Calculated properties

Crystal & Symmetry & System & Method & Theoretical band-gap energy [eV] \\
\hline
ordered Cd$_{0.2}$Hg$_{0.4}$Zn$_{0.4}$S & Imm2, no. 44 & in the unit cell of CdHg$_2$Zn$_2$Se$_5$ & DFT-PBEsol & 0.17 \\